compound & symmetry & functional & result & observed \\
\hline
Cs2PdBr5 & P4/mmm & r²SCAN+rVV10 & density ρ 4.42 g/cc; energy relative to the most stable decomposition products 18 meV atom⁻¹; E_coh 2.94 eV per atom & - \\
KBaLaWO6 & F-43m & r2SCAN & density ρ 6.23 g/cc; energy relative to the most stable decomposition products 32 meV atom⁻¹; E_coh 6.08 eV per atom & - \\
NiPdSi & Pnma & r2SCAN & density ρ 8.59 g/cc; energy relative to the most stable decomposition products 22 meV atom⁻¹; E_coh 5.10 eV per atom; electronic DOS g(EF) 0.19 per eV per atom & - \\
CsAg3Te2 & P-3m1 & r2SCAN & density ρ 6.60 g/cc; E_coh 2.75 eV per atom & - \\
Be3ScN3 & P63/mmc & r2SCAN & density ρ 3.33 g/cc; energy relative to the most stable decomposition products 87 meV atom⁻¹; E_coh 5.66 eV per atom & - \\
K(NH3)BH4 & R3m & PBE & density ρ 1.05 g/cc; energy relative to the most stable decomposition products 29 meV atom⁻¹; E_coh 3.17 eV per atom & - \\
Li2Fe3MoO8 & C2 & r²SCAN+U & density ρ 4.41 g/cc; energy relative to the most stable decomposition products 96 meV atom⁻¹ & - \\
Zr2Al3C4 & P63/mmc & r2SCAN & density ρ 4.79 g/cc; E_coh 6.45 eV per atom; electronic DOS g(EF) 0.102 per eV per atom & Zr2Al3C4 (P63mc): density 4.73 g/cm³ (ceramic) \\